formula  space group  functional  remark  formation energy per atom [eV atom⁻¹]  measured
monoclinic SiGe$_3$C$_6$  Cm  r2SCAN  -  0.51  -
triclinic HgHI  P1  r²SCAN+D3(BJ)  -  -0.28  -
monoclinic BaCaCuO$_3$  C2/m  r2SCAN  -  -2.26  -
rhombohedral RuNi$_2$Cu$_2$  R$\bar{3}$m  r2SCAN  -  0.11  -
tetragonal BaCuSe$_2$  P4/nmm  HSE06  doubtful: it includes the strain energy of another functional's geometry  -1.24  -
vacancy-ordered double perovskite Cs$_2$HfBr$_6$  Fm$\bar{3}$m  PBEsol  -  -1.84  formation enthalpy = -1793 kJ/mol (298 K)
La6RhCo2  P-31m  PET-OMat-S (machine-learned potential)  -  -0.24  -
hexagonal PdNi$_5$  P$\bar{6}$2m  PBEsol  -  0.06  -